DFT results

Task: estimate the SevenNet-l3i5 (machine-learned potential) result for Hg2O5SnSr [P3m1, trigonal] (remark: doubtful: it includes the strain energy of another functional's geometry).
Answer: enthalpy of formation -0.91 eV atom⁻¹

Q: What does PET-OMat-S (machine-learned potential) give for CuNi2Pt [P-6m2, hexagonal]?
A: The enthalpy of formation is 0.05 eV atom⁻¹.

Q: What does DFT-PBEsol give for Ge2MgN4Sn [Cm, monoclinic]?
A: The enthalpy of formation is -0.20 eV atom⁻¹.

Task: estimate the DFT-PBEsol result for ordered Cd0.25Hg0.75S [P3m1, trigonal] (remark: doubtful).
Answer: enthalpy of formation -0.28 eV atom⁻¹